[DFT-r2SCAN] Y5GeSe4 (Immm): resistivity times mean free path along worst axis = 23.0 ×10⁻¹⁶ Ω m²
[r²SCAN+rVV10] ordered Hf₀.₂₅Zr₀.₇₅Bi (#59): resistivity times mean free path along worst axis = 35.6 ×10⁻¹⁶ Ω m²
[DFT-r2SCAN] Ta₅WMn₄ (#123): resistivity times mean free path along worst axis = 23.3 ×10⁻¹⁶ Ω m²
[DFT-r2SCAN] RuCuAl2 (Cmme): resistivity times mean free path along worst axis = 22.5 ×10⁻¹⁶ Ω m²
[DFT-r2SCAN] La₂Rh₄Sn₃Bi (#115): resistivity times mean free path along worst axis = 52.5 ×10⁻¹⁶ Ω m²
[DFT-r2SCAN] Sr2AuSn (P4/mmm): resistivity times mean free path along worst axis = 32.1 ×10⁻¹⁶ Ω m²
[DFT-r2SCAN] Sc₃ZnC₂ (#194): resistivity times mean free path along worst axis = 43.9 ×10⁻¹⁶ Ω m², spin polarisation of current = -6 %
[DFT-r2SCAN] Sr₂Ni₂Ge (#15): resistivity times mean free path along worst axis = 62.1 ×10⁻¹⁶ Ω m²
[r²SCAN+rVV10] La₆InTe₅ (#12): resistivity times mean free path along worst axis = 26.1 ×10⁻¹⁶ Ω m²
[DFT-r2SCAN] Ta6Mo5Au (Immm): resistivity times mean free path along worst axis = 19.9 ×10⁻¹⁶ Ω m²
[r²SCAN+rVV10] MnHf3Te8 (R-3m): resistivity times mean free path along worst axis = 105 ×10⁻¹⁶ Ω m², spin polarisation of current = 29 %
[DFT-r2SCAN] Sr2Ag4Sn3Ge (P-4m2): resistivity times mean free path along worst axis = 21.7 ×10⁻¹⁶ Ω m²
[DFT-r2SCAN] Y₆PtCu₂ (#71): resistivity times mean free path along worst axis = 38.7 ×10⁻¹⁶ Ω m²
[DFT-r2SCAN] V₃WRu₂ (#123): resistivity times mean free path along worst axis = 17.2 ×10⁻¹⁶ Ω m², spin polarisation of current = 1 %
[DFT-r2SCAN] La8RuAu2C (P-1): resistivity times mean free path along worst axis = 41.8 ×10⁻¹⁶ Ω m², spin polarisation of current = -8 %
[DFT-r2SCAN] Ca5Ag3 (I4/mcm): resistivity times mean free path along worst axis = 24.7 ×10⁻¹⁶ Ω m²
[DFT-r2SCAN] Mg2ZrRh4Ge (P4/mmm): resistivity times mean free path along worst axis = 28.7 ×10⁻¹⁶ Ω m²
[DFT-r2SCAN] Pt₅AgGe (#123): resistivity times mean free path along worst axis = 10.3 ×10⁻¹⁶ Ω m²
[DFT-r2SCAN] Hf₃TaRu₂ (#123): resistivity times mean free path along worst axis = 20.4 ×10⁻¹⁶ Ω m²
[DFT-r2SCAN] Ca₃Pd₇Sb₄ (#12): resistivity times mean free path along worst axis = 54.7 ×10⁻¹⁶ Ω m²
[DFT-r2SCAN] Ti₆VRu₅ (#71): resistivity times mean free path along worst axis = 24.8 ×10⁻¹⁶ Ω m²
[DFT-r2SCAN] Mg₂Pt₉Sn (#123): resistivity times mean free path along worst axis = 18.7 ×10⁻¹⁶ Ω m²
[DFT-r2SCAN] Pt₉Zn₂Sb (#123): resistivity times mean free path along worst axis = 27.2 ×10⁻¹⁶ Ω m²
[DFT-r2SCAN] CaLa₂Pt₉ (#166): resistivity times mean free path along worst axis = 32.9 ×10⁻¹⁶ Ω m²
[DFT-r2SCAN] Fe2Sb3As (Pm): resistivity times mean free path along worst axis = 73.9 ×10⁻¹⁶ Ω m², spin polarisation of current = 11 %
[DFT-r2SCAN] Sr₂Pd₃PtGe₄ (#115): resistivity times mean free path along worst axis = 47.9 ×10⁻¹⁶ Ω m²
[DFT-r2SCAN] ZrNiAs₂ (#129): resistivity times mean free path along worst axis = 40.4 ×10⁻¹⁶ Ω m²
[DFT-r2SCAN] NiCu (#12): resistivity times mean free path along worst axis = 13.1 ×10⁻¹⁶ Ω m²
[DFT-r2SCAN] MgZr₅In₃ (#193): resistivity times mean free path along worst axis = 43.1 ×10⁻¹⁶ Ω m²
[DFT-r2SCAN] La4Ni3Pb4 (R3): resistivity times mean free path along worst axis = 39.5 ×10⁻¹⁶ Ω m²
[DFT-r2SCAN] Y₂Sc₂O (#123): resistivity times mean free path along worst axis = 15.2 ×10⁻¹⁶ Ω m²
[DFT-r2SCAN] La₃Al₄Si₆ (#164): resistivity times mean free path along worst axis = 176 ×10⁻¹⁶ Ω m²